Calculated properties

Crystal, Symmetry, Case, Theory, Result
ZrMnGeH, P4/nmm, -, r2SCAN, maximum magnetic moment on an individual atom 2.55 μB; Js 0.55 T; abs(P(EF)) 3 %; E(lowest non-FM order) − E(FM) 35 meV per magnetic atom
Cs2AgCuBr6, I4/mmm, -, HSEsol, formation energy from the elements -1.03 eV per atom
Ag2CuO2, Immm, -, r2SCAN, calculated band gap Eg 0.00 eV
PbZrS3, Pnma, -, r2SCAN, mass per unit volume 5.58 g/cm³; cohesion energy 4.79 eV per atom
V3Fe2B14, R-3m, -, r2SCAN, formation energy from the elements -0.35 eV per atom
Li12Cu5Al3, P4mm, spin polarization neglected, PBE, volume per atom 16.0 Å3/atom
K2Si5S11, P1, -, G0W0 from r2SCAN, "calculated Eg,dir − Eg (G0W0, no excitonic effects) 0.02 eV"
Gd2Mo2C3, C2/m, -, PBE, mass per unit volume 8.49 g/cm³; energy relative to the most stable decomposition products -66 meV/atom; cohesion energy 6.54 eV per atom; electronic DOS g(EF) 0.28 per eV per atom